Simulation summary

Crystal & Symmetry & Theory & Width of the energy range where the principal components of Re ε differ in sign [eV] & Mean interband ε″ (800–2500 nm) \\
\hline
BaAg3Zn2 & Cmcm & r²SCAN & 0.00 & 46 \\
SrNi$_3$As$_2$ & C2/m, #12 & r²SCAN & 0.00 & 33 \\
VRu$_2$Rh$_5$ & Fmm2, #42 & r²SCAN & 0.00 & 89 \\
La$_2$CuZn$_3$ & Pmm2, #25 & r²SCAN & 0.00 & 44 \\
LiScTl$_2$ & P4/mmm, #123 & r²SCAN & 0.00 & 23 \\
Au$_2$AlSn & P2$_1$/m, #11 & r²SCAN & 0.00 & 66 \\
Sr5Zn5Ga2 & C2/m & r²SCAN & 0.00 & 32 \\
YSc2Mg6 & P6/mmm & r²SCAN & 0.00 & 37 \\
ScTaGa & P4/nmm, #129 & r²SCAN & 0.14 & 29 \\
BaPdAg$_2$In$_4$ & R-3m, #166 & r²SCAN & 0.00 & 28 \\
La$_2$Zn$_7$In & P-4m2, #115 & r²SCAN & 0.00 & 32 \\
La6BiP2Te3 & C2/m & r²SCAN+rVV10 & 0.00 & 11 \\
TaNb$_6$Ge & R-3m, #166 & r²SCAN & 0.00 & 66 \\
Sc$_4$MgGa$_5$ & P4/mmm, #123 & r²SCAN & 0.00 & 39 \\
Ca$_2$Au$_5$Sn & I4mm, #107 & r²SCAN & 0.00 & 35 \\
LiLa2Al3 & R-3m & r²SCAN & 0.00 & 39 \\
Sc$_3$MnRh$_4$ & R-3m, #166 & r²SCAN & 0.00 & 43 \\
La$_2$PtAg & P2$_1$/m, #11 & r²SCAN & 0.00 & 29 \\
BaAu2Ge2 & I4/mmm & r²SCAN & 0.15 & 25 \\
La2RhZn3 & Pmm2 & r²SCAN & 0.00 & 54 \\
LaCu$_2$Si & P6$_3$/mmc, #194 & r²SCAN & 0.00 & 26 \\
BaCaMg$_2$Pd & P4/mmm, #123 & r²SCAN & 0.00 & 19 \\
Fe4Co & Fmmm & r²SCAN & 0.00 & 25 \\
La$_2$SnO$_2$ & I4/mmm, #139 & r²SCAN & 1.64 & 1.0 \\
Th2CuAuAl6 & P4mm & r²SCAN & 0.00 & 45 \\
MgIrSb & Pnma, #62 & r²SCAN & 0.00 & 31 \\
Sr2Pd5As4 & Fmmm & r²SCAN & 0.00 & 31 \\
Ta$_3$CP & Cmcm, #63 & r²SCAN & 0.00 & 46 \\
Ca$_2$RhAu & P4/mmm, #123 & r²SCAN & 0.00 & 40 \\
Ca$_2$RhPdZn & Imm2, #44 & r²SCAN & 0.00 & 22 \\
LaY$_2$Ag$_6$ & P6/mmm, #191 & r²SCAN & 0.00 & 38 \\
Sc2PtSn & P4/mmm & r²SCAN & 0.00 & 31 \\